Computed values

a single S adatom on Ir(111) by r2SCAN+rVV10 => d_min(adatom–Ir) at the saddle point of the lowest-energy hopping path 2.24 Å, transition-state height above the clean surface's topmost atom, for the lowest-barrier hop 1.79 Å, Bader charge at the transition state for the most favourable hop -0.26 e, adatom local spin magnetic moment, magnitude, by Hirshfeld analysis at the saddle of the minimum-barrier hop 0.00 μB